Formula & System & Method & Remark & Result \\
\hline
amorphous SiO2 with 4.1 Si-CH3 per nm² & recoil ejection of Si(CH3)2 from the surface, kick along the outward normal to the group Si(CH3)2 as a whole, which has 2 Si-O bonds to the surface and whose Si lies 2.64 Å below the highest atom, 1.45 nm² cell at 0 K, one trajectory after a recoil of 15.83 eV & r2SCAN molecular dynamics & a learned potential made the glass & gain in potential energy (at 72.18 fs) 8.78 eV; gain in potential energy (at 89.35 fs) 9.22 eV; gain in potential energy (at 116.35 fs) 10.09 eV; gain in potential energy (at 150.71 fs) 10.62 eV; gain in potential energy (at 189.79 fs) 9.89 eV; gain in potential energy (at 233.27 fs) 10.61 eV \\
Hf substituting for one Ru atom at a depth of 4.2 Å in Ru(0001) & - & RPBE on rescaled rev-vdW-DF2 geometries & the same calculation in rev-vdW-DF2 missed its lab check on pure metals & substitution energy (Hf taken from solid Hf, Ru returned to solid Ru) -0.50 eV \\
MoF adsorbed on F-precovered Mo(110) with 10.7 F atoms per nm² & 1.12 nm² cell & r2SCAN+rVV10//rev-vdW-DF2 & the same calculation in rev-vdW-DF2 missed its lab check on clean surfaces; the layer rearranges into a higher form than its reference, and a lower one may exist; the layer has a lower arrangement that the search missed & formation energy (against Mo(s), HF(g) and H2(g)) 0.24 eV; change in adsorption energy from the clean surface (positive if weaker) 0.65 eV \\
β-gallia & Mo$_\text{Ga}$ center, in its lowest form at each charge & HSE06 & the supercell may bias an open shell's anisotropy; its two charges lie on unlike sites or axes; not checked against measurements & transition level above the valence band top at a hydrostatic volume change of -1.5% (+3/+2) 1.296 eV; transition level above the valence band top at a hydrostatic volume change of +1.5% (+3/+2) 1.436 eV; transition level above the valence band top at -2% biaxial strain in the (001) plane (+3/+2) 1.224 eV; transition level above the valence band top at +2% biaxial strain in the (001) plane (+3/+2) 1.448 eV; transition level above the valence band top at -1% strain under uniaxial stress along [100] (+3/+2) 1.346 eV; transition level above the valence band top at +1% strain under uniaxial stress along [100] (+3/+2) 1.403 eV \\